| Formula | Space group | Case | Theory | Remark | Result |
|---|---|---|---|---|---|
| Na4H2O2BrCl | Pm | -1% uniaxial strain along [010] | DFT-LDA | - | energy relative to the unstrained cell 0.312 meV/atom; uniaxial stress, positive in tension -0.685 GPa |
| KLi2SbS4 | I-42m, #121 | - | PET-OMat-S (machine-learned potential) | - | volume 24.8 Å³ per atom |
| Hf2ZrGa3Al6 | Fmmm | - | GGA-PBEsol | - | density of states within about 0.4 eV of the Fermi level 0.314 states/eV per atom |
| NbPt | Pmma | +5.4% shear strain between [010] and [001] | PET-OMat-S (machine-learned potential) | without LO-TO splitting | top optical phonon 198 cm⁻¹ |
| CaAuLi | Imm2, #44 | at the lattice parameters of CaAuAg | PET-OMAD-S (machine-learned potential) | without LO-TO splitting | top optical phonon 353 cm⁻¹ |
| LaYO2 | R-3m, #166 | - | GGA-PBEsol | - | volume 20.4 Å³ per atom |
| tetragonal TlInTe2 | I4/mcm | at 4.5 GPa | HSE | - | computed smallest direct gap 0.660 eV |
| Ba3PbTa2O9 | P-3m1, #164 | - | r2SCAN+rVV10 | - | computed smallest direct gap 3.119 eV |
| LaRhSi3 | I4mm | - | HSE | - | volume 17.8 Å³ per atom |
| KCsS | P63/mmc, #194 | - | LMBJ | doubtful | hole mass (harmonic mean over directions) 1.642 m_e |
| AlSbO4 | Cmmm | - | DFT-LDA | - | volume 10.1 Å³ per atom |
| KReCl6 | R-3, #148 | - | GGA-PBEsol | - | volume 25.5 Å³ per atom |
| WAl3 | P4/mmm, #123 | - | AM05 | - | volume 15.4 Å³ per atom |
| SrLi2O2 | I41/amd, #141 | - | HSE | - | energy of formation -2.06 eV per atom |
| ordered Sc0.8Al0.2N | I4/m, #87 | - | r²SCAN | - | lowest optical phonon at the zone centre (negative if imaginary) -86.11 cm⁻¹ |
| 1T-hafnium disulfide | P-3m1, #164 | - | DFT-LDA | - | computed smallest direct gap 1.564 eV |
| Pb3SnS4 | R-3m, #166 | pressure: 8 GPa | GGA-PBEsol | without LO-TO splitting | top optical phonon 263 cm⁻¹ |
| TiTa3C2P2 | P3m1, #156 | - | r²SCAN | - | density 10.62 g/cm³; mean distance to the nearest neighbour 2.289 Å; lattice constant a 3.267 Å; lattice constant c 11.45 Å; mean distance from the Ta site to its 3 nearest neighbours 2.216 Å |
| AgCuMgSnTe4 | I-4, #82 | -1% [001] uniaxial strain | GGA-PBEsol | - | energy relative to the unstrained cell 0.248 meV/atom; uniaxial stress, positive in tension -0.257 GPa |
| ordered Mg0.75Zn0.25Se | R-3m, #166 | pressure: 10 GPa | BLYP | - | volume 18.8 Å³ per atom |
| HfTa5N6 | P-6m2, #187 | at the lattice parameters of HfZr5N6 | r2SCAN+SOC | - | density of states within about 0.4 eV of the Fermi level 0.281 states/eV per atom |
| A15 Mo3Sn | Pm-3n, #223 | (110) plane strained biaxially by -1.6% | r²SCAN | - | lowest optical phonon at the zone centre (negative if imaginary) 104.8 cm⁻¹ |
| magnesium tantalate | C2/m, #12 | - | N12 | doubtful | mean electron mass 1.76 electron masses |
| BaNi2Cd | R-3m | - | GGA-PBEsol | - | bulk modulus 61 GPa |